Calculated properties

According to r2SCAN+rVV10, rock salt AlN with Be on 8.33% of the cation sites and O on 8.33% of the anion sites (stress-free, one quasi-random Al44Be4N44O4 cell) has a mean Bader charge of Al of 2.55 e, a mean Bader charge of Be of 1.75 e, a mean Bader charge of N of -2.55 e and a mean Bader charge of O of -1.78 e.

According to r2SCAN+rVV10, wurtzite Al₀.₇₅Sc₀.₂₅N:Hf with 12.5% cation-site substitution and 4.17% of cation sites vacant for charge compensation (unstressed, disorder represented by a single Al₂₈Sc₁₂Hf₆N₄₈ quasirandom cell) has a mean Bader charge of Al of 2.50 e, a mean Bader charge of Hf of 2.36 e, a mean Bader charge of Sc of 1.89 e and a mean Bader charge of N of -2.22 e.

At the r2SCAN+rVV10 level, zinc blende AlN with Ca on 4.17% of the cation sites and O on 4.17% of the anion sites (stress-free, one quasi-random Al46Ca2N46O2 cell) shows a mean Bader charge of Al of 2.49 e, a mean Bader charge of Ca of 1.43 e, a mean Bader charge of N of -2.48 e and a mean Bader charge of O of -1.74 e.

According to r2SCAN+rVV10, layered hexagonal (held flat) AlN with compensating vacancies on 2.08% of the cation sites and compensating vacancies on 2.08% of the N sites (stress-free, Al47N47 cell) has a mean Bader charge of Al of 2.52 e and a mean Bader charge of N of -2.52 e.